First-principles data

CeSi [Pnma] by r2SCAN+D4 → Ce spin moment 1.04 Bohr magnetons